Simulation summary

When AlB₂ (P6/mmm) (strained +2.4% in shear between [112̄0] and [11̄00]) is calculated with r2SCAN meta-GGA, the ⟨d_NN⟩ is 1.931 Å, the shortest Al–neighbor distance in the first coordination shell is 2.364 Å and the longest Al–X distance (X = first-shell neighbor) is 2.393 Å.

When Ge3Si2C (P3m1) (-1.5% uniaxial strain along [0001]) is calculated with r2SCAN meta-GGA, the strain averaged over the two transverse directions is 0.241 %.

We ran r2SCAN meta-GGA on Al₃Pd₄La₂Si (P4̄m2) (lattice parameters set to La₂Pd₄Ga₃Si values) and found that its bulk modulus B is 110 GPa.

We ran PET-OMAD-S+D3(BJ) (machine-learned potential) on SnLi₂S₂Se (Cmc2₁) and found that its formation energy is -0.94 eV/atom.